* MgFeTeO₆ (P312): r²SCAN+U volume 11.0 Å³/atom
* Nb₃MoS₆ (niobium molybdenum sulfide) (P6₃22): r²SCAN volume 17.9 Å³/atom
* VFe6Si5 (Immm): r²SCAN volume 10.5 Å³/atom
* Y-Au-Zn compound Y₂AuZn₅ (Cmcm): r²SCAN volume 18.8 Å³/atom